| Compound | Symmetry | Case | Method | Average DOS within approximately ±0.4 eV of the Fermi level [states/eV per atom] |
|---|---|---|---|---|
| monoclinic Pd<sub>2</sub>Ag<sub>5</sub> | C2/m, #12 | neutral Pd vacancy (V<sub>Pd</sub>), 28-atom cell | r2SCAN | 0.262 |
| PtNi3Si2 | P4mm | Ge substituting for Si (next to 5 Ni and 4 Pt), 1 in 8 | r2SCAN | 0.238 |
| orthorhombic Sr<sub>2</sub>Ir<sub>3</sub>AgGa<sub>4</sub> | C222, #21 | Hg atom occupying a Ga lattice site (Hg<sub>Ga</sub>) (site 3 of 3), 1 in 12 | SOGGA | 0.456 |
| orthorhombic Sr<sub>2</sub>Rh<sub>4</sub>Sn<sub>3</sub>Sb | C222, #21 | Pb atom occupying a Sn lattice site (Pb<sub>Sn</sub>) (5-fold site), 1 in 9 | HSE06 | 0.414 |